DFT results

* Hf18.5W7.3Al6.1O68.1 glass: r²SCAN with HSE06's shift (remark: a learned potential made the glass) theoretical Tauc optical gap 4.36 eV, RI at 633 nm 2.010
* IGTO glass (Sn:In:Ga = 39:36:25): r2SCAN (remark: a learned potential made the glass) low-frequency dielectric constant 15.4